Calculated properties

Task: estimate the PBEsol result for monoclinic GaB3NPAs2 [Cm] (remark: doubtful).
Answer: mh* (harmonic average over directions) 0.279 m_e

Task: estimate the PBEsol result for monoclinic CaMg2S3 [C2/c].
Answer: mh* (harmonic average over directions) 0.511 m_e, GH 46.56 GPa, polycrystalline Young's modulus (Hill) 114.5 GPa, ω_max(Γ) of the simulation cell 329.7 cm^-1, E − E(Immm ordering) -1.399 meV atom⁻¹ and VRH Poisson's ratio 0.230

Task: estimate the HSE06+D3(BJ) result for monoclinic carbon dioxide [C2/c] (at 3 GPa).
Answer: calculated bandgap energy 8.43 eV

Task: estimate the PET-OMAD-S+D3(BJ) (machine-learned potential) result for rhombohedral Be2Zn3S5 [R3m] (uniaxial strain ε = +2.4% along [0001]).
Answer: V/N 16.9 Å³/atom